Computed values

## Sr3Pt4Ge2 (space group C2/m), (001) slab, 8.5 Å film
HSEsol results
density of states within about 0.2 eV of the Fermi level: 0.396 states/eV per atom